Computed values

At the r2SCAN level, Pd4Zn5 in I4/mmm shows a density of electronic states g(E) within roughly 0.2 eV on either side of the Fermi level of 0.339 states/eV per atom.
At the r2SCAN level, tetragonal SnV2BaO6 in P4/mmm, tetragonal shows a density of electronic states g(E) within roughly 0.2 eV on either side of the Fermi level of 0.316 states/eV per atom, a spin polarisation in the vicinity of the Fermi level of 99.69 % and a largest local magnetic moment (spin contribution) of 1.081 μB.
According to PBEsol, cubic InPt4Ce in F-43m, cubic (under biaxial strain of -1% in the (001) plane) (remark: doubtful: the average over energy may be far from the value at the Fermi level itself, and can even change the other way) has a density of electronic states g(E) within roughly 0.2 eV on either side of the Fermi level of 0.760 states/eV per atom.
According to HSEsol, tetragonal Al3AgPr in I4mm, tetragonal has a density of electronic states g(E) within roughly 0.2 eV on either side of the Fermi level of 0.224 states/eV per atom, a spin polarisation in the vicinity of the Fermi level of -3.59 % and a largest local magnetic moment (spin contribution) of 2.027 μB.
According to r2SCAN+rVV10, tetragonal Ru4CrV5 in P4/mmm, tetragonal has a density of electronic states g(E) within roughly 0.2 eV on either side of the Fermi level of 1.096 states/eV per atom.
According to r2SCAN, orthorhombic InCu3 in Pmmn, orthorhombic has a density of electronic states g(E) within roughly 0.2 eV on either side of the Fermi level of 0.325 states/eV per atom.
At the LDA level, orthorhombic IrTeBr in Pmmn, orthorhombic shows a density of electronic states g(E) within roughly 0.2 eV on either side of the Fermi level of 0.193 states/eV per atom.
According to SOGGA, trigonal NiMo4Ru in P3m1, trigonal (at 2.5 GPa) has a density of electronic states g(E) within roughly 0.2 eV on either side of the Fermi level of 0.939 states/eV per atom.
According to r2SCAN, tetragonal Al3Co3Ti2 in P4mm, tetragonal has a density of electronic states g(E) within roughly 0.2 eV on either side of the Fermi level of 0.560 states/eV per atom.
At the PBEsol level, monoclinic TaCa3O6 in C2/m, monoclinic shows a density of electronic states g(E) within roughly 0.2 eV on either side of the Fermi level of 0.989 states/eV per atom.
According to TM, hexagonal FeTa6P2 in P-62m, hexagonal (strained +1.12% in shear between [1-100] and [11-20]) has a density of electronic states g(E) within roughly 0.2 eV on either side of the Fermi level of 0.700 states/eV per atom.
According to SOGGA, tetragonal NbTiTe in P4/nmm, tetragonal has a density of electronic states g(E) within roughly 0.2 eV on either side of the Fermi level of 0.822 states/eV per atom.
According to BLYP, BaSrScTiO6 in F-43m has a density of electronic states g(E) within roughly 0.2 eV on either side of the Fermi level of 0.622 states/eV per atom.
According to PBEsol+SOC, tetragonal NiCoPt2Ge2 in P-4m2, tetragonal (lattice fixed to that of Pt2NiPdGe2) has a density of electronic states g(E) within roughly 0.2 eV on either side of the Fermi level of 0.512 states/eV per atom.
According to PBEsol, cubic ReCuPb2O6 in Fm-3m, cubic has a density of electronic states g(E) within roughly 0.2 eV on either side of the Fermi level of 0.514 states/eV per atom, a spin polarisation in the vicinity of the Fermi level of -32.82 % and a largest local magnetic moment (spin contribution) of 0.276 μB.
At the PBEsol level, tetragonal BiSn3Pd4Ba2 in P-4m2, tetragonal shows a density of electronic states g(E) within roughly 0.2 eV on either side of the Fermi level of 0.575 states/eV per atom.